First-principles data

At the r2SCAN+rVV10 level, the reaction F* + H* → HF(g) (recombinative desorption) at the two atoms of one dimer (Si-F and Ge-H) on otherwise clean Si(001)-2×1 (computational cell spanning 2.36 nm^2) shows a TS bond length of the new F-H bond of 1.10 Å, a saddle-point distance R(Ge···H) of the bond broken in the reaction of 1.98 Å, a saddle-point distance R(Si···F) of the bond broken in the reaction of 1.91 Å and a lower bound on the imaginary barrier frequency ω‡ of 545 cm⁻¹.